DFT results

Crystal; Space group; System; Functional; Remark; Result
tungsten nitride (WN); Pm-3m, #221; Cl_i, most stable configuration, Cl on the site of a displaced N atom, 4 W and 8 N neighboring Cl, host N left off lattice positions, relative to Cl2 gas; r²SCAN; "not checked against measurements; the lowest interstitial has a host atom off its site, which may take a high barrier to reach; in the undisturbed crystal it would dissolve less, bind to vacancies much more strongly and perhaps move faster"; "solution energy without ZPE correction 2.99 eV; ZPE-corrected solution energy 3.04 eV"
clean wurtzite ZnO(10-10) slab; -; ordered monolayer of the phosphonic acid C6H6F9O3P (R-PO(OH)2 → RPO3H* + H*, R = 1H,1H,2H,2H-perfluorohexyl, H* on a surface anion), 1.99 molecules per square nanometre, with 1 in the computational cell; BEEF-vdW on rev-vdW-DF2 geometries; not checked against measurements; grafting energy per molecule from the vapour onto the ungrafted surface (favourable when negative) -3.29 eV
amorphous In-Zn oxide (In:Zn = 2:1); -; "O atom (neighbours Zn at 2.05 Å (which has 4 O), In at 2.09 Å (5 O), In at 2.22 Å (6 O), In at 2.22 Å (6 O); 3.5 Å from the defect) at an O vacancy holding one H (charge -1; as H on metal; the missing O was bonded to 2 In and 1 Zn; nearest metals In at 1.4 Å, In at 2.0 Å, Zn at 3.1 Å, Zn at 3.2 Å and In at 3.7 Å)"; LAK ΔSCF on r2SCAN geometries; "not checked against measurements; a learned potential made the glass; metals trap two of the electrons, and in HSE06 such forms are almost never as stable as charge +1; includes a lasting rearrangement of the glass; without the cell's charged background, about 0.2 eV higher per unit of positive charge"; ΔE_B(O 1s) with respect to the pristine-film O average 0.08 eV
near-interface N vacancy in Si3N4/GaN(1-100); -; interface 2, 6.3 Å into GaN, 4×Ga coordination; HSE06; one site in one model; "total spin moment in charge state -1 0.00 μ_B; shortest Ga-Ga distance across the vacancy in charge state -1 2.65 Å"